Simulation summary

| compound | system | method | remark | interstitial-H binding energy (positive if bound) relative to 2 separate H_i 6.3 Å into amorphous In3GaZn2O8, Fermi energy at the a-In3GaZn2O8 VBM [eV] | Eb (positive = bound) vs. 2 isolated interstitial H atoms 6.3 Å into a-In3GaZn2O8, EF at midgap of a-In3GaZn2O8 [eV] |
|---|---|---|---|---|---|
| near-interfacial V_O defect containing 2 added H atoms, a-HfO2 on a-In3GaZn2O8 | 2.9 Å into the amorphous In3GaZn2O8 from interface 1 | DFT-HSE06 | one site in one model; includes a wider rearrangement of the stack; a lower structure may be missing; the passivant doesn't stay bonded at the defect; not checked against measurements | -1.13 | -1.13 |